First-principles data

the reaction MoH2Cp2* + O* → MoH2(Cp)* + cyclo[CH(O)CHCHCHCH]* on Mo(321) by harmonic transition-state theory on rev-vdW-DF2 (remark: this method missed its lab check on barriers; only an estimate, as no saddle converged) => log10 of the forward rate constant in s⁻¹ at 200 °C, per site at unit coverages -11.5, log10 of the forward rate constant in s⁻¹ at 300 °C, per site at unit coverages -7.3, log10 of the forward rate constant in s⁻¹ at 400 °C, per site at unit coverages -4.3, log10 of the backward rate constant in site⁻¹ s⁻¹ at 300 °C and unit coverages -4.5
elementary step cyclo[C(CHCH)CHCHCHCH]* → cyclo[C(CHC)CHCHCHCH]* + H* on the Ru(0001) surface by harmonic transition-state theory on RPBE//rev-vdW-DF2 => log10 of the rate constant of the forward reaction in s⁻¹ at 200 °C 10.2, log10 of the rate constant of the forward reaction in s⁻¹ at 300 °C 10.8, log10 of the rate constant of the forward reaction in s⁻¹ at 400 °C 11.2, log10 of the backward rate constant in site⁻¹ s⁻¹ at 300 °C and unit coverages 8.0
the reaction RhCl(CO)* → RhCl* + CO* on Rh(211) by harmonic transition-state theory on r2SCAN+rVV10//rev-vdW-DF2 (remark: the same calculation in rev-vdW-DF2 missed its lab check on barriers; the slab's lower magnetic state isn't used) => log10 of the rate constant of the forward reaction in s⁻¹ at 200 °C 9.9, log10 of the rate constant of the forward reaction in s⁻¹ at 300 °C 10.4, log10 of the rate constant of the forward reaction in s⁻¹ at 400 °C 10.8, log10 of the backward rate constant in site⁻¹ s⁻¹ at 300 °C and unit coverages 9.0
decomposition of adsorbed SiIN(C(CH3)(NCH3))(CH3) to adsorbed SiN(C(CH3)(NCH3))(CH3) and an adsorbed iodine atom on Si-terminated MnP-type RhSi(011) (lattice parameters b < a < c) by harmonic transition-state theory on r2SCAN+rVV10//rev-vdW-DF2 (remark: the same calculation in rev-vdW-DF2 missed its lab check on barriers) => log10 of the rate constant of the forward reaction in s⁻¹ at 200 °C 10.1, log10 of the rate constant of the forward reaction in s⁻¹ at 300 °C 10.6, log10 of the rate constant of the forward reaction in s⁻¹ at 400 °C 11.0, log10 of the backward rate constant in site⁻¹ s⁻¹ at 300 °C and unit coverages 10.2